Calculated properties

r2SCAN+rVV10 predicts that a C atom (bonded to O and Mo; one of 3 alike) of intact adsorbed Mo(CO)6 on Pt(111) (clean surface) (coverage = 0.94/nm2) (remark: at best metastable, as a reacted form is lower) has a carbon–oxygen bond length of 1.14 Å, a carbon–molybdenum bond length of 2.00 Å and a height relative to the topmost heavy atom of the surface before adsorption of 3.8 Å. r2SCAN gives Ni_{Ir} in Ir1 Si1 in Pnma a Ni Bader charge of -0.17 e, a magnetic moment on the Ni atom of 0 μ_B, a V_rel of -3.6 Å3, a closest Ni-Si contact of 2.35 Å and a closest Ni-Ir contact of 2.73 Å. rev-vdW-DF2 predicts that an ordered monolayer of the amine C10H6F17N (R-NH2 → RNH2*, R = 1H,1H,2H,2H-perfluorodecyl) on unmodified silver (111) (coverage 2.78 molecules nm⁻², 1 per surface cell) (remark: not checked against measurements) has an energy change per molecule on reaction of the gas with the uncoated surface (negative if energy is released) of -1.21 eV, a reaction energy per unit area relative to the uncoated surface and gas-phase molecules (negative = favorable) of -3.4 eV/nm² and a work function of the surface without the monolayer of 4.77 eV. r2SCAN+rVV10 predicts that PH3 adsorbed on the hydroxylated monoclinic ZrO2 (001) surface (7.5 bridging OH/nm²) (molecularly adsorbed at 0.93 per nm²) (remark: not checked against measurements) has a binding energy to the surface (negative if bound) of -0.53 eV. HSE06 on r2SCAN geometries gives a Zn atom (bonded to 4 O; 2.37 Å from the defect) at interstitial H (charge +1; as a hydroxyl; nearest metals Zn at 2.4 Å, Zn at 2.4 Å, Zn at 2.5 Å, Zn at 2.6 Å and In at 2.6 Å) in amorphous ternary oxide containing indium and zinc in a mole ratio of 1 to 2 (remark: such values missed their lab check; a learned potential made the glass) a nuclear quadrupole coupling constant C_Q of ⁶⁷Zn of 14.5 MHz. r2SCAN gives an extra In atom in amorphous Ru50Zr50 (relaxed from the largest voids, mean over sites) (remark: a learned potential made the glass) an electrons lost by In at its resting site (Bader analysis) of -0.38 e, an atoms-in-molecules (AIM) volume of In at its stable site of 21.8 Å3, a local moment on the In atom at its resting site of 0 μ_B and a separation of the indium atom from its closest neighbor in the relaxed state of 2.77 Å. PBEsol on r2SCAN geometries gives vanadium diffusion by exchange with a vacancy in N1 Nb2 in P-31m (Nb-substitutional, in a pair with V_Nb, rich limits at Δμi = 0 or zero vacancy formation energy, whichever is reached first, without other compounds) (remark: the same calculation in r2SCAN missed its lab check; diffusion in real samples may be far faster) a diffusion activation energy at the equilibrium vacancy concentration under Nb-rich conditions of 6.09 eV and a diffusion activation energy at the equilibrium vacancy concentration under N-rich conditions of 4.48 eV. HSE06 on r2SCAN geometries gives a Zn atom (bonded to 5 O; 3.89 Å from the defect) at an O vacancy (charge 0; the missing O was bonded to 1 In, 1 Ga and 1 Zn; nearest metals Zn at 2.1 Å, In at 2.3 Å, Ga at 2.5 Å, Ga at 2.6 Å and Zn at 3.2 Å) in amorphous In-Ga-Zn oxide (In:Ga:Zn = 3:2:1) (remark: such values missed their lab check; a learned potential made the glass) a nuclear quadrupole coupling constant C_Q of ⁶⁷Zn of -19.1 MHz. r2SCAN+rVV10//rev-vdW-DF2 predicts that Cl transfer to the surface (SiH3Cl* → SiH3* + Cl*) on the Si-terminated (112) slab of tetragonal MoSi2 with a preadsorbed I layer of 5.6 atoms nm⁻² (A = 1.24 nm²) (remark: the same calculation in rev-vdW-DF2 missed its lab check on clean surfaces' barriers; the barrier may be too high, as the path starts above the reactants' lowest state; the surface itself rearranges; the layer rearranges into a higher form than its reference, and a lower one may exist; the search may have missed a lower arrangement of the layer; it binds differently on the clean surface) has a difference in gas-referenced transition-state energy between the covered and clean surfaces (covered − clean) of 1.29 eV. PBEsol on r2SCAN geometries predicts that Be diffusion by exchange with a vacancy in N1 Ta1 in P-6m2 (on the N sublattice, in a pair with one N vacancy) (remark: the same calculation in r2SCAN missed its lab check; may not be converged with the cell's size) has a Q at fixed vacancy concentration of 2.77 eV. transition-state theory with Eckart tunneling on PW6B95-D3(BJ)//ωB97X-D3(BJ) predicts that the gas-phase insertion RhH(CO)4 + SiCl2 → Rh(SiHCl2)(CO)4 (remark: the same calculation in ωB97M-V missed its lab check on rates; may be far slower at low pressure) has a log10(k∞/cm³ molecule⁻¹ s⁻¹) at 100 °C of -22.0, a log10(k∞/cm³ molecule⁻¹ s⁻¹) at 200 °C of -20.5, a log10(k∞/cm³ molecule⁻¹ s⁻¹) at 300 °C of -19.5 and a log10(k∞/cm³ molecule⁻¹ s⁻¹) at 400 °C of -18.8. PBEsol ΔSCF on r2SCAN+rVV10 geometries predicts that a Ga atom (in C2H6Ga; bonded to 2 C, and to Cl of the surface) of reacted GaMe3 (split into C2H6ClGa (with Cl from the slab, with no bond to the surface) and CH3 (on Si)) on α-cristobalite-type SiO2(101) with a surface chlorine concentration of 4.9 × 10¹⁸ atoms m⁻² (coverage = 0.61/nm2) (remark: not checked against measurements; other products may be lower) has a Ga 2p3/2 core-level shift with respect to Ga bound to 3 C in gaseous Ga(CH3)3 of 0.18 eV. r2SCAN ΔSCF on r2SCAN+rVV10 geometries predicts that a surface Zn atom (bonded to 4 O, and to O of the adsorbate; 1.4 Å below the adsorbate-free surface's top heavy atom) beside reacted HCOOH (split into CHO2 (on Zn) and H (on O)) on hydroxylated wurtzite ZnO(10-10) bearing terminal OH, bridging OH and H2O at 3.0, 3.0 and 3.0 per nm² respectively (coverage = 0.75/nm2) (remark: its calibration, in a metal, may not carry over; other products may be lower) has an EB(Zn 2p3/2) (adsorbate-free surface E_vac = 0, calibrated to one experimental line) of 1026.16 eV. r2SCAN gives an O atom (bonded to 1 Ga and 2 Zn; 3.08 Å from the defect) at an O vacancy holding one H (charge +1; as H on metal; the missing O was bonded to 1 Ga and 3 Zn; nearest metals Zn at 1.8 Å, Zn at 1.8 Å, Zn at 2.7 Å, Zn at 2.9 Å and Ga at 2.9 Å) in amorphous indium gallium zinc oxide with an atomic ratio of In:Ga:Zn = 1:3:6 (remark: not checked against measurements; a learned potential made the glass; includes a lasting rearrangement of the glass; without the cell's charged background, about 0.2 eV higher per unit of positive charge; with the core hole its sign may differ) an O 1s BE shift (initial state only) vs. mean O BE of the defect-free film of 0.14 eV and a ΔEB(O 1s, initial state) with respect to the same site in the defect-free cell of -0.05 eV. CCSD(T)//ωB97X-D3(BJ) gives the gas-phase DEA channel yielding allyl⁻ and Ru(CO)2 from Ru(allyl)(CO)2 (remark: not checked against measurements) a thermochemical threshold at 0 K of 2.65 eV. rev-vdW-DF2 gives adsorbed CH3CH → adsorbed CH2CH + adsorbed H on θ-CuAl2(101) with Al/Cu termination a stretched C-H bond length in the TS geometry (bond breaking) of 1.55 Å, a ν_imag of the transition state (magnitude, slab frozen) of 994 1/cm, a net Bader charge of the adsorbate at the transition state of -1.06 e and a zero-point energy correction to the forward activation energy of -0.13 eV. HSE06 predicts that Pb_{Be} in bromellite (BeO) (remark: a further charge may be stable) has a highest stable charge state of 2 e and a lowest stable charge state of -4 e. TASK gives interstitial O near the interface of amorphous Al2O3 on amorphous InGaZn4O7 (0.1 Å into the amorphous Al2O3 from interface 1, bonded to 2 O at charge +2, bonded to 2 Al + 3 Zn at charge -2) (remark: one site in one model; a metastable level in HSE06; the glass itself may hold the carrier; includes a wider rearrangement of the stack; the defect moves or rebonds away from this site; not converged with the cell's size; the same calculation in HSE06 missed its lab check) a defect level (-1/-2) above EV of a-InGaZn4O7 of 0.54 eV. ωB97M-V/SMD//B3LYP-D4 gives the ethylenediamine-assisted reaction Si(OSiH3)3-OH + H2O (aq, Si-O cleavage, SiO2 cluster model) (explicit solvation by 3 further H2O, 1 mol dm⁻³ etchant, by an associative mechanism) (remark: this method missed its lab check; the change with temperature is unreliable) an overall free-energy barrier ΔG‡ (80 °C, largest climb from the reactants or any earlier minimum) of 57.7 kJ mol⁻¹ and a log10 of the per-bond transition state theory rate in s⁻¹ at 80 °C in 1 M etchant of 4.3. r2SCAN-D4/SMD//B3LYP-D4 with no outer waters gives the aqueous conversion of [Co(SO4)(OH)(H2O)4] (octahedral, singlet, ligand bound by 1 sulfuryl O) to [Co(SO4)(OH)(H2O)3] (octahedral, singlet, ligand bound by 2 sulfuryl O) (balanced by liquid water; ligand, in any protonation state: sulfate) (remark: not checked against measurements) a Gibbs energy change under standard-state conditions at 25 °C of 9.2 kJ mol⁻¹. harmonic transition-state theory on r2SCAN+rVV10//rev-vdW-DF2 gives the reaction Ru(Me-amd)2(CO)2* → Ru(Me-amd)2(CO)* + CO* on Ru(10-15) precovered with 5.9 NH per nm² (1.69 nm² cell, Me-amd: N,N'-dimethylacetamidinate) (remark: the same calculation in rev-vdW-DF2 missed its lab check on clean surfaces' barriers; the layer rearranges into a higher form than its reference, and a lower one may exist; the search may have missed a lower arrangement of the layer; any barrier to entering the layer is left out; may be too fast, as any rise to the separated fragments isn't counted) a base-10 logarithm of the reaction probability per incident gas molecule at 300 °C, if not blocked by the layer of 0.0. HSE06 on r2SCAN geometries gives an In atom (bonded to 6 O; 3.64 Å from the defect) at interstitial H (charge +1; as a hydroxyl; nearest metals Zn at 2.5 Å, In at 2.8 Å, In at 2.9 Å, In at 2.9 Å and In at 3.0 Å) in amorphous indium gallium zinc oxide with an atomic ratio of In:Ga:Zn = 10:1:1 (remark: such values missed their lab check, which had only other elements; a learned potential made the glass) a ¹¹⁵In NQCC (C_Q) of -119 MHz. PBEsol gives diffusion of the interstitial N along the coincidence interface of C54 TiSi2(001) with N-terminated wurtzite AlN(000-1) (matched at 4:9 surface cells, rotated by 0.1°, AlN strained by 2.5% and 1.9%, with a the shortest axis and c the longest) (remark: the same calculation in r2SCAN missed its lab check; an idealized interface) a migration barrier along [110] of 1.73 eV, an in-plane diffusion barrier normal to [110] of 1.73 eV, a lowest activation energy for migration along the boundary minus that in the bulk of 0.92 eV and a migration barrier in the easiest direction minus the bulk's, plus the segregation energy of -1.21 eV. HSE06 + one-dimensional multiphonon theory predicts that a nearest-neighbor Au_{Si}–O_{i} pair in Si-I (spin-polarized, total moment 1 μB at charge state 0 and 0 μB at charge state -1) (remark: from an extrapolated curve; other routes probably dominate; such values missed their lab check badly, and real capture can be far faster) has a direct multiphonon hole capture cross-section at room temperature, charge state -1 of 3.9e-22 cm², a direct multiphonon hole capture cross-section at 450 K, charge state -1 of 4.1e-20 cm², a hole trapping coefficient at room temperature via direct multiphonon emission, trap charge state -1 prior to capture of 6.1e-15 cm³/s and a local Arrhenius activation energy of the cross-section for capturing a hole at charge -1, near 300 K of 0.31 eV.